Computed values

Formula	Space group	Case	Method	Energy relative to the unstrained structure [meV per atom]	Direction-averaged in-plane stress σip (positive for tension) [GPa]
Hf₃Al₄C₆	No. 166	+1.5% biaxial strain in the (0001) plane, other dimensions held	PET-OMat-S (machine-learned potential)	8.345	7.155